First-principles data

## a-La2O3/a-SiO2 interface with a nearby oxygen vacancy, 6.1 Å from interface 1 in a-La2O3, coordinated by 4 La
HSE results
remark: one site in one model; the glass itself may hold the carrier; includes a wider rearrangement of the stack; this method missed its lab check; includes rebonding
E − EV of amorphous La2O3 for the vertical -1 → 0 transition: 3.31 eV
structural relaxation energy after vertical charging, q = -1 to q = 0: 0.63 eV
total mass-weighted displacement, 0/-1: 7.8 amu^½ Å